Simulation summary

amorphous SiAlYON (29.2 at.% Si, 9.6 at.% Al, 2.9 at.% Y, 20.4 at.% O and 37.9 at.% N) was studied in r²SCAN+rVV10 (remark: a learned potential made the glass), where its density equals 3.153 g/cm3, its modulus of elasticity in tension equals 189 GPa, its average number of nearest neighbors per cation equals 4.22, its average bond distance equals 1.819 Å and its formation energy E_f equals -1.81 eV atom⁻¹.
amorphous SiAlON (21.2 at.% Si, 16.7 at.% Al, 51.6 at.% O and 10.6 at.% N) was studied in r²SCAN+rVV10 (remark: a learned potential made the glass), where its density equals 2.714 g/cm3, its modulus of elasticity in tension equals 114 GPa, its average number of nearest neighbors per cation equals 4.09, its average bond distance equals 1.723 Å and its formation energy E_f equals -2.67 eV atom⁻¹.
Within r²SCAN with HSE06's shift, amorphous tin aluminum indium oxide (Sn0.6Al0.35In0.05O1.8) (remark: a learned potential made the glass) is found to have a theoretical optical band gap E_g from the Tauc plot of 2.77 eV and a n (λ = 633 nm) of 1.961.
Within r²SCAN+rVV10, amorphous yttrium silicon oxide (Y0.83Si0.17O1.585) (remark: a learned potential made the glass) is found to have a density of 4.752 g/cm3, a modulus of elasticity in tension of 106 GPa, an average number of nearest neighbors per cation of 5.87, an average bond distance of 2.213 Å and a formation energy E_f of -3.70 eV atom⁻¹.
Within r²SCAN with HSE06's shift, amorphous Ge31S69 (remark: a learned potential made the glass) is found to have a n (λ = 1550 nm) of 2.045.
Within DFT (r2SCAN), amorphous zirconium hafnium lanthanum oxide (Zr0.57Hf0.28La0.15O1.925) (remark: a learned potential made the glass) is found to have a static dielectric constant ε_0 of 22.8.
amorphous Al44Y29Si27 oxide was studied in a learned potential, where its density equals 3.490 g/cm3, its number density equals 77.58 atoms/nm³ and its coordination number averaged over all cations equals 4.928.
Within r²SCAN with HSE06's shift, amorphous Zr-Te-O (cation ratio Zr:Te = 35:65) (remark: a learned potential made the glass) is found to have a theoretical optical band gap E_g from the Tauc plot of 3.92 eV and a n (λ = 633 nm) of 2.134.
amorphous boron zinc magnesium oxide (B0.53Zn0.29Mg0.18O1.265) was studied in r²SCAN with HSE06's shift (remark: a learned potential made the glass), where its theoretical optical band gap E_g from the Tauc plot equals 4.87 eV and its n (λ = 633 nm) equals 1.668.
Within r²SCAN+rVV10, amorphous Se-Ge-Sb-Te (22 at.% Ge, 22 at.% Sb and 22 at.% Te, balance Se) (remark: a learned potential made the glass) is found to have a density of 5.227 g/cm3, a modulus of elasticity in tension of 20.6 GPa, a mean coordination number of 2.74, an average bond distance of 2.644 Å and a formation energy E_f of -0.0864 eV atom⁻¹.
Within hybrid DFT (HSE06), amorphous silicon tantalum oxide (Si0.55Ta0.45O2.225) (remark: a learned potential made the glass) is found to have a theoretical E_gap (incl. tail states) of 5.14 eV.
amorphous zinc gallium tin oxide (Zn0.58Ga0.26Sn0.16O1.29) was studied in r²SCAN+rVV10 (remark: a learned potential made the glass), where its density equals 5.675 g/cm3, its modulus of elasticity in tension equals 102 GPa, its average number of nearest neighbors per cation equals 4.59, its average bond distance equals 1.980 Å and its formation energy E_f equals -1.72 eV atom⁻¹.